Simulation summary

Task: estimate the transition-state theory on r²SCAN+rVV10 result for the reaction O-H* + HfCpCl3 → O-Hf(C5H5)Cl2* + HCl (HfCpCl3 = trichloro(cyclopentadienyl)hafnium) on amorphous Al2O3 with 7.2 OH per nm² (1.11 nm² cell, gas at 10 Pa) (remark: not checked against measurements; one patch of a glass that a learned potential made; other bonds change too; the slab has a lower form; with estimated vibrations).
Answer: Arrhenius activation energy for product desorption into the gas phase at 250 °C 0.52 eV, base-10 logarithm of the Arrhenius A factor for release of the gaseous product from the surface, in s⁻¹, at 250 °C 15.3 and base-10 logarithm of the product desorption rate constant in s⁻¹ at 250 °C 10.3

Q: What does ωB97X-D3(BJ) give for gaseous HfCl3I (name: trichloroiodohafnium)?
A: The central atom–ligand distance d(Hf–Cl) is 2.312 Å, the R_Hf–I is 2.648 Å, the Cl–Hf–Cl angle is 109 deg, the narrowest Cl–Hf–I angle is 109 deg and the maximum Cl–Hf–I valence angle is 110 deg.

Task: estimate the HSE06 (relaxed in HSE06) result for N_O in amorphous In-Ga oxide (In:Ga = 1:5) (at an O site originally bonded to Ga at 1.84 Å, Ga at 1.90 Å, Ga at 1.98 Å) (remark: a learned potential made the glass; not checked against measurements, and a related check on crystals missed; one site in one model; includes a lasting rearrangement of the glass).
Answer: V_O filling energy per ½N2 (charge 0 vacant, -1 occupied, ε_F at the CBM, negative if energy is released) -0.46 eV and V_O filling energy per ½N2 (charge +2 vacant, -1 occupied, ε_F at the CBM, negative if energy is released) -0.87 eV

Q: What does CCSD(T)//PBE0-D3(BJ) give for the gas-phase reaction SiI3OCH(CH2N(CH3)2)(CH3) → SiI3OC(CH2)(CH3) + HN(CH3)2 (remark: not checked against measurements)?
A: The enthalpy change for the reaction at 298 K is 80.4 kJ/mol.